Computed values

Crystal & Space group & Case & Functional & Remark & Result \\
\hline
ZrTi5CrN7 & I4mm, #107 & [001]–[100] shear strain: +1.2% & DFT (PBEsol) & - & electronic DOS in a window of about ±0.4 eV centered on the Fermi energy 0.416 states/eV per atom; electron spin polarization in an energy window around EF 1.54 %; largest atomic spin magnetic moment 1.886 Bohr magnetons; strain energy 0.613 meV/atom; σ_shear 1.694 GPa \\
NiCoO2 & P2/m, #10 & +2.4% biaxial (100) strain at constant perpendicular cell length & DFT (PBE) & doubtful & electronic DOS in a window of about ±0.4 eV centered on the Fermi energy 0.867 states/eV per atom \\
NbV3Li3O8 & C2/m, #12 & -3% biaxial strain parallel to (001) & DFT (PBEsol) & - & electronic DOS in a window of about ±0.4 eV centered on the Fermi energy 0.477 states/eV per atom; electron spin polarization in an energy window around EF 7.95 %; largest atomic spin magnetic moment 1.076 Bohr magnetons; strain energy 15.10 meV/atom; direction-averaged in-plane stress σip (positive for tension) -7.732 GPa \\
Ti6HfN7 & C2/m, #12 & uniaxial ε_[001] = -2.4%, ε⊥ = 0 & DFT (PBE) & - & electronic DOS in a window of about ±0.4 eV centered on the Fermi energy 0.400 states/eV per atom; strain energy 9.041 meV/atom; uniaxial stress (tension positive) -11.95 GPa \\